DFT results

crystal, space group, case, theory, calculated bandgap energy [eV]
Ti2AuAg3, P4mm, on the lattice of Sc2AuAg3, PBEsol+SOC, 0.0